tetragonal CIn₂La₄ (#141); r²SCAN; band centre from the Fermi level (filled shells, In 5p) -1.42 eV; electrons per atom (filled shells, C 2p) 3.0; band centre from the Fermi level (filled shells, C 2p) -1.98 eV